Formula	Case	Functional	Remark	Activation energy E$_{a}$ referenced to the adsorbed state [eV]	Apparent barrier (transition state vs. separated reactants) [eV]
non-crystalline HfO$_{2}$ with 6.7 surface OH groups per square nanometer	reaction CHO2* + H2O → HCOOH + OH* at a full inhibitor layer of HCOOH (bound by HCOOH + OH* → CHO2* + H2O; 6.7 per nm²), simulation cell cross-section 1.19 nm²	rev-vdW-DF2//r2SCAN+rVV10	r2SCAN+rVV10 missed its lab check on layers' densities and losses; a higher saddle may lie on the way; an unconfirmed saddle; one patch of a glass that a learned potential made	1.20	0.58
Si(100)-(2×1), with one H on each dimer atom, carrying the product of Ru(dmbd)(CO)3 → Ru(dmbd)(CO)2* + CO	reaction Ru(dmbd)(CO)2* + H2 → RuH(CO)2(dmbd·H)* (and then RuC8H12O2 leaves to the gas), simulation cell cross-section 1.18 nm²	rev-vdW-DF2//r2SCAN+rVV10	not checked against measurements; an approximate top, which may be no true saddle	1.24	1.17